Simulation summary

We ran r²SCAN + T-matrix and Boltzmann transport on a calcium-on-silicon substitution (Ca_{Si}) in 4H-SiC (4H, Si(k) site, q = -2, free-carrier scattering neglected, directionally averaged) (remark: this method missed its lab check on dopants that give free carriers; the defect's scattering is probably a little low; rough, as it's largely extrapolated to long waves) and found that its lattice thermal conductivity at 300 K for a defect concentration of 1 × 10²¹ cm⁻³ is 74.2 W/m·K.